Task: estimate the BEEF-vdW result for Ti$_{5}$Pd (No. 65) (ε_[100] = +2%, uniaxial).
Answer: mean atomic volume 16.7 Å3/atom

Task: estimate the PET-OMat-S (machine-learned potential) result for CoPdCu$_{2}$In (No. 156) (remark: not the ground state).
Answer: mean atomic volume 15.5 Å3/atom